Simulation summary

[HSE] InGaZnO₄ (indium gallium zinc oxide) [P2/m, #10], O-site vacancy adjacent to Li replacing Zn, with its cations ordered, on the O site with 3 In + 1 Zn neighbours at a mean 2.12 Å, net spin 0 μB at charge +1 and 1 μB at charge 0, in a metastable form at charge +1 (remark: one charge is never the lowest (negative U)): (+1/0) CTL above the VBM = 2.87 eV, (+1/0) CTL below the CBM = 0.15 eV
[DD-RSH-CAM] sinoite (disilicon dinitride oxide), F replacing N (remark: a charge may not be stable; the host's gap may be too wide): (0/-1) CTL above the VBM = 5.75 eV, (0/-1) CTL below the CBM = 2.35 eV, (-1/-2) CTL above the VBM = 5.76 eV, (-1/-2) CTL below the CBM = 2.35 eV